According to PBE, the (110) facet of AuCuCd2Pb2 in F222, No. 22 (7.1 Å film) (remark: doubtful) has a DOS within ~0.2 eV of E_F of 0.418 states/eV per atom.
According to PBE, the (100) surface of Cu2Zn in I4/mmm (5.3 Å film) has a DOS within ~0.2 eV of E_F of 0.322 states/eV per atom.
At the PBE level, a sheet of 1T-TaS2 in P-3m1 (3 layers) shows a DOS within ~0.2 eV of E_F of 0.483 states/eV per atom.
According to r²SCAN+D3(BJ), a 2D sheet of CdI2-type titanium(IV) telluride (2 layers) has a DOS within ~0.2 eV of E_F of 0.395 states/eV per atom.
At the r2SCAN level, the (100) surface of V3B4 in Immm (4.4 Å film) shows a DOS within ~0.2 eV of E_F of 0.515 states/eV per atom.
At the PBE level, a slab model of the (110) surface of RuAl (ruthenium monoaluminide) (about 8 Å thick, with Ti for the outermost Al) shows a DOS within ~0.2 eV of E_F of 0.871 states/eV per atom.
According to rSCAN, HfSbCl in P3m1 has a DOS within ~0.2 eV of E_F of 0.533 states/eV per atom.
According to PBE+D3, CdO (cadmium monoxide) in Fm-3m, No. 225 (remark: doubtful) has a DOS within ~0.2 eV of E_F of 0.048 states/eV per atom.
According to LDA, the (100) facet of WCrSi4 in Cmmm, No. 65 (8.9 Å film) (remark: doubtful) has a DOS within ~0.2 eV of E_F of 0.629 states/eV per atom.
According to AM05, the (110) facet of IrRhZnGe in F-43m, No. 216 (8.6 Å film) has a DOS within ~0.2 eV of E_F of 0.520 states/eV per atom.
According to WC, PtNi3Al4 in P4/mmm, No. 123 has a DOS within ~0.2 eV of E_F of 0.409 states/eV per atom.
At the PBEsol level, a slab model of the (001) surface of LiAg (about 9 Å thick, with Cd for the outermost Ag) (remark: doubtful) shows a DOS within ~0.2 eV of E_F of 0.501 states/eV per atom.
At the PBE level, the (100) facet of TiMoSi2 in Pmn2_1, No. 31 (5.9 Å film) shows a DOS within ~0.2 eV of E_F of 0.762 states/eV per atom.
At the revPBE level, the (001) facet of B1 yttrium monoantimonide (12.4 Å film) shows a DOS within ~0.2 eV of E_F of 0.118 states/eV per atom.
At the PBE level, the (010) surface of MnFe2 in Cmmm (8.0 Å film) shows a DOS within ~0.2 eV of E_F of 1.238 states/eV per atom and a spin polarization around the Fermi energy of 9.10 %.
At the PBE level, the (001) facet of PtSn4 in Ccce, No. 68 (12.8 Å film) shows a DOS within ~0.2 eV of E_F of 0.464 states/eV per atom.